Simulation summary

Formula	Space group	Theory	Result	lab value
Cu1 F4 Li1	P2₁/c, #14	r2SCAN	volumetric mass density 3.96 g/cm³; energy relative to competing phases -7 meV per atom; cohesive energy 3.69 eV/atom	-
Be1 Li4 N2	R3̄m, #166	r2SCAN	volumetric mass density 1.66 g/cm³; energy relative to competing phases -14 meV per atom; cohesive energy 3.51 eV/atom	-
La2CoGeSb	P4/nmm	r2SCAN	volumetric mass density 6.40 g/cm³; energy relative to competing phases 87 meV per atom; cohesive energy 4.71 eV/atom; D(E_F) 0.34 per eV per atom	-
PtZr4GeTe4	P2/m	PBE	volumetric mass density 6.96 g/cm³; energy relative to competing phases 146 meV per atom; cohesive energy 5.17 eV/atom; D(E_F) 0.63 per eV per atom	-
CsZn4P3	P4/mmm	r2SCAN+rVV10	volumetric mass density 4.82 g/cm³; energy relative to competing phases -50 meV per atom; cohesive energy 2.68 eV/atom	-
F7 Li4 Sb1	F4̄3m, #216	r2SCAN	volumetric mass density 2.87 g/cm³; energy relative to competing phases 82 meV per atom; cohesive energy 4.11 eV/atom	-
Bi1 Cl3	Cmcm, #63	r2SCAN	volumetric mass density 4.96 g/cm³; energy relative to competing phases 10 meV per atom; cohesive energy 2.68 eV/atom	Bi1 Cl3 (Pna21): density 4.75 g/cm³ (printed as specific gravity), cohesive energy 951.2 kJ/mol (298 K, standard enthalpy of atomisation)
rhombohedral YOCl	-	r2SCAN+D4	volumetric mass density 4.00 g/cm³; energy relative to competing phases -106 meV per atom	-
Al1 Ge2 Y2	P4/mbm, #127	PBE	volumetric mass density 5.44 g/cm³; energy relative to competing phases 21 meV per atom; cohesive energy 4.60 eV/atom; D(E_F) 0.48 per eV per atom	-
FeIr	P-6m2	r2SCAN	volumetric mass density 15.56 g/cm³; energy relative to competing phases 108 meV per atom; cohesive energy 5.99 eV/atom; D(E_F) 0.68 per eV per atom	-
B10 Mg3 W2	Cmmm, #65	PBE	volumetric mass density 6.76 g/cm³; cohesive energy 5.80 eV/atom; D(E_F) 0.20 per eV per atom	-
As3 Lu2 Mg2 Ni12	R3̄m, #166	r2SCAN	volumetric mass density 8.86 g/cm³; energy relative to competing phases 166 meV per atom; cohesive energy 4.34 eV/atom; D(E_F) 0.80 per eV per atom	-
O1 Se2 V2	I4/mmm, #139	r2SCAN	volumetric mass density 4.77 g/cm³; energy relative to competing phases 62 meV per atom; cohesive energy 4.94 eV/atom; D(E_F) 0.40 per eV per atom	-
SmZn4	C2/m	PBE	volumetric mass density 7.56 g/cm³; energy relative to competing phases 26 meV per atom; D(E_F) 0.39 per eV per atom	-
Li3BeO(PO4)	P21	r2SCAN	volumetric mass density 2.60 g/cm³; energy relative to competing phases 70 meV per atom; cohesive energy 5.21 eV/atom	-
KSn2IrS6	P63/mcm	r2SCAN	volumetric mass density 3.99 g/cm³; cohesive energy 4.02 eV/atom	-